Calculated properties

Crystal & Symmetry & System & Theory & Remark & Mean atomic volume [Å³/atom] \\
\hline
Ba1 Cu1 O1 S1 & Pmmm & uniaxial strain ε = +1.5% along [001] & MACE-MPA-0 (machine-learned potential) & - & 21 \\
Ba1 La4 Y4 & I4/mmm & - & DFT-HSE06 & - & 38 \\
B1 Fe1 Y1 & P4/nmm & at 8 GPa & rMS-RPBEl & doubtful: it relaxed to a cell whose proportions differ from the given one's by over 8% & 15 \\
Ce1 O1 P1 Pt1 & P4/nmm & - & SevenNet-0 (machine-learned potential) & - & 17 \\